GaSiS [R-3m]
functional: DFT-HSE06
calculated E_g (direct): 1.79 eV

triclinic CH3O2N [P-1, no. 2]
functional: r2SCAN+D4
calculated E_g (direct): 6.56 eV

rhombohedral Cs2BrClF2 [R-3m, no. 166]
functional: DFT-HSE06
calculated energy band gap: 4.7 eV

hexagonal YBeB [P63/mmc, no. 194]
functional: DFT-r2SCAN
volume: 14 Å^3/atom

monoclinic TaO2(ClO2) [P21/m, no. 11]
functional: r2SCAN+rVV10
ρ_calc: 5.41 g/cc
E_hull (compound itself excluded from the hull): 233 meV per atom
E_coh per atom: 5.15 eV/atom

PbDyCuS3 [Pnma], temperature: 300
functional: Boltzmann equation in PET-OMat, on a structure that the potential relaxed and DFT didn't
mean LTC at 300 K (phonon Boltzmann equation, machine-learned force field): 0.62 W/m·K
highest principal lattice thermal conductivity at 300 K from the Peierls–Boltzmann equation with a machine-learned force field: 0.97 W/m·K
lattice thermal conductivity along the least conductive direction at 300 K (BTE, machine-learned potential): 0.33 W/m·K
κ_L,max/κ_L,min at 300 K (MLIP, BTE): 2.95
average isotopically pure lattice thermal conductivity at 300 K (BTE, machine-learning potential): 0.62 W/m·K
mean relative phonon linewidth at 300 K (BTE, machine-learning potential): 6.2 %

monoclinic Bi7Ta3O18 [C2/m, no. 12]
functional: HSE06, on the structure from r2SCAN, of the electrons alone, at long wavelengths
optical birefringence from the HSE06 hybrid functional: 0.106
n_HSE06: 2.320

full-Heusler MgPd2Sb
functional: DFT-PBE
ρ_calc: 8.48 g/cc
E_hull (compound itself excluded from the hull): -20 meV per atom
E_coh per atom: 3.50 eV/atom
DOS at the Fermi level: 0.34 per eV per atom